First-principles data

α-cristobalite SiO2(101) with 4.9 single silanols per nm², band of the O-H stretch of weakly hydrogen-bonded OH bonded to Si (one mode per cell) at the reacting site before the step O-SiMe3* + SiH2(NEt2)2 → O-SiH2(NEt2)* + SiMe3(NEt2) (earlier: SiMe3(NMe2) binds at O-H and loses NMe2 as HNMe2), 1.6 nm² cell by rev-vdW-DF2 → mean length of the stretching bonds 0.981 Å